Co3Si (space group P63/mmc), +3% biaxial strain in the (10-10) plane
functional: GGA-PBEsol
V/N: 10.5 Å³/atom

Sc2Pd2Zn (space group C2/m)
functional: r²SCAN
V/N: 18.0 Å³/atom